Q: What does DFT-PBEsol give for a Cr atom occupying a Mo lattice site (site 1 of 2) in delta3-molybdenum mononitride (1 in every 16 substituted)?
A: The energy of substitution is 0.08 eV.

Q: What does DFT-r2SCAN give for Br6 K2 V1 (111) in Fm-3m, #225 (11.7 Å slab)?
A: The net spin moment is 0.11 μB/atom.

Task: estimate the DFT-PBEsol result for Al2 As3 Ga1 in Pmn2_1, #31.
Answer: incompressibility 72 GPa

Q: What does HSE06+D3(BJ) give for Br1 I1 Nb1 Se2 in P-1, #2 (remark: doubtful)?
A: The harmonic mean of the directional hole effective masses is 1.337 mₑ.

Q: What does rMS-RPBEl give for a Sn atom occupying an In lattice site in Hf1 In2 in P4/mmm, #123 (1 in every 16 substituted)?
A: The near-Fermi-level density of states (DOS, window half-width ≈ 0.4 eV) is 0.667 states/eV per atom.

Task: estimate the DFT-HSE06 result for a Cl atom occupying a Te lattice site (next to 2 Pb and 4 Sn) in Pb1 Sn3 Te4 in Cmmm, #65 (1 in every 16 substituted).
Answer: theoretical energy separation between the highest filled and lowest empty states 0.000 eV

Task: estimate the DFT-PBEsol result for a neutral Hf self-interstitial in C4 Hf1 Nb5 in P-1, #2 (30-atom simulation cell) (remark: doubtful: it relaxed to a cell whose proportions differ from the given one's by over 8%).
Answer: near-Fermi-level density of states (DOS, window half-width ≈ 0.4 eV) 0.402 states/eV per atom

Q: What does DFT-r2SCAN give for a Mn atom occupying a Cr lattice site in Cr1 Ta3 W4 in P4/mmm, #123 (1 in every 4 substituted)?
A: The energy of substitution is 0.24 eV.

Task: estimate the optPBE-vdW result for Ba3W2O9 in R-3c.
Answer: theoretical largest energy gap near the Fermi level 3.561 eV and theoretical energy separation between the highest filled and lowest empty states 3.561 eV

Q: What does mBEEF give for Ce1 Os1 Si3 (100) in I4mm, #107 (12.5 Å slab)?
A: The workfunction is 4.35 eV.

Q: What does DFT-HSE06 give for a Cr atom occupying a Cd lattice site in cadmium silicon phosphide in I-42d, #122 (1 in every 10 substituted)?
A: The energy of substitution is 0.07 eV.

Q: What does DFT-HSE06 give for a neutral Lu vacancy in LaLuAl2O6 in Imm2 (40-atom cell)?
A: The theoretical largest energy gap near the Fermi level is 5.112 eV, the theoretical energy separation between the highest filled and lowest empty states is 0.483 eV, the net μ_spin per cell is 3 μB and the maximum spin magnetic moment on a single atom is 0.590 μB.

Q: What does TASK give for a neutral Zn-on-Bi antisite defect (site 1 of 2) in Bi2 Mn1 O6 Zn1 in R3, #146 (30-atom simulation cell)?
A: The net μ_spin per cell is 8.002 μB and the maximum spin magnetic moment on a single atom is 3.143 μB.

Task: estimate the DFT-HSE06 result for Sc6RuGa2 in P-62m (remark: doubtful: it includes the strain energy of another functional's geometry).
Answer: formation enthalpy -0.55 eV atom⁻¹

Q: What does DFT-r2SCAN give for a neutral Co vacancy defect (next to 6 Co and 6 Cu) in Co4 Cu3 Ni1 in R-3m, #166 (32-atom simulation cell)?
A: The mean radial shift ⟨Δr⟩ of the defect's first neighbours (negative if inward) is -0.026 angstrom and the largest displacement magnitude among host-lattice atoms is 0.066 angstrom.

Q: What does DFT-r2SCAN give for the (10-11) surface of Nb4Rh in R-3m (11.4 Å film)?
A: The surface energy per unit area is 2.74 J/m^2.